Simulation summary

Formula & Case & Method & Remark & log10 of the fractional coverage of physisorbed or chemisorbed intact molecules in equilibrium with the gas at 250 °C, not counting reactions \\
\hline
non-crystalline SiO₂ with 4.1 surface OH groups per square nanometer & tricarbonyl(trimethylenemethane)ruthenium adsorbed on a full inhibitor layer of 2,2,6,6-tetramethyl-3,5-heptanedione (enol) (bound by Hthd + OH* → C11H19O2* + H2O; 1.4 per nm²), 1.45 nm² periodic slab, gas held at 10 Pa & transition-state theory on rev-vdW-DF2//r2SCAN+rVV10 & not checked against measurements; one patch of a glass that a learned potential made; the reference layer relaxed to a lower form; the slab has a lower form; with estimated vibrations & -9.7 \\